When aqueous-phase scission of the silicon–oxygen bond in Si(OH)F2-OSiH3 (a molecular model for SiO2) by the H2PO4⁻ ion (3 further explicit waters, etchant at 1 mol/L, associative path) is calculated with r2SCAN-D4/SMD//B3LYP-D4 (remark: this method missed its lab check), the Gibbs energy barrier at 25 °C (largest rise from the reactants or any minimum reached first) is 31.1 kJ/mol and the log10 of the Eyring rate per bond in s⁻¹ (25 °C, 1 mol/L of etchant) is 7.3.
When aqueous-phase scission of the silicon–oxygen bond in SiF3-OSi(OSiH3)3 (a molecular model for SiO2) by the OH⁻ ion (3 further explicit waters, etchant at 1 mol/L, associative path) is calculated with LC-ωPBE-D3(BJ)/SMD//B3LYP-D4 (remark: this method missed its lab check), the Gibbs energy barrier at 25 °C (largest rise from the reactants or any minimum reached first) is 66.6 kJ/mol and the log10 of the Eyring rate per bond in s⁻¹ (25 °C, 1 mol/L of etchant) is 1.1.